DFT results

PBE gives the (100) surface plane of tetragonal Al2As3Ga3Sb2 (space group #119) (6.3 Å thick layer) a surface formation energy of 0.56 J m⁻².
PBEsol gives the (110) surface plane of periclase (MgO) (10.4 Å thick layer) an electron affinity of 2.56 eV. Experimentally, MgO (Fm-3m) has an electron affinity of 1 eV.
LDA gives the (111) surface plane of L12 FeNi3 (4.0 Å thick layer) a density of states N(E) averaged over approximately E_F ± 0.2 eV of 1.155 states/eV per atom and a highest spin moment of any atom of 2.775 μ_B.
PBE+D3 predicts that a 2D sheet of monoclinic As2Sb2SeTe5 (space group #6) (1 layer thick) has a calculated minimum direct band gap of 0.709 eV.
PW91 predicts that the (100) surface plane of tetragonal O4TiV (space group #113) (6.8 Å thick layer) (remark: doubtful: it includes the strain energy of another functional's geometry) has a surface formation energy of 0.72 J m⁻².
r2SCAN predicts that Be-site Ga in alpha-quartz BeF2 (space group #152) (1 of 9 replaced) has a total magnetization of the cell of 1 μ_B and a highest spin moment of any atom of 0.147 μ_B.
r2SCAN gives the (0001) surface of Ti2O3 (space group R-3c) (9.2 Å film) a vacuum work function of 3.41 eV. As measured, Ti2O3 (R-3c) has a work function of 3.9 eV (single crystal, (10-12) face, UHV cleaved).
PBEsol gives a neutral missing In atom in trigonal AuInSb2 (space group #156) (36-site supercell) a mean outward NN displacement Δr around the defect of -0.723 angstrom and a maximum atomic displacement in the host lattice of 1.222 angstrom.
PBE+D3(BJ) gives a 2D sheet of monoclinic NbS4Sn (space group #10) (1 layer thick) a cleavage energy E_cl of 0.42 J m⁻².
PBE gives the (100) surface plane of orthorhombic Hg2Rb (space group #74) (8.0 Å thick layer) a surface formation energy of 0.44 J m⁻².
r2SCAN predicts that Cu-site Pd in trigonal Al2Cu (space group #164) (1 of 9 replaced) has an a-axis lattice constant of 2.829 angstrom, a unit cell dimension c of 6.204 angstrom, an avg. dopant–NN distance (12 neighbors) of 2.718 angstrom and a volume change per atom of 0.478 %.
RPBE gives the (010) surface plane of monoclinic ordered In0.5Ga0.5N (space group #8) (8.4 Å thick layer) an ionization potential (IP) of 5.32 eV.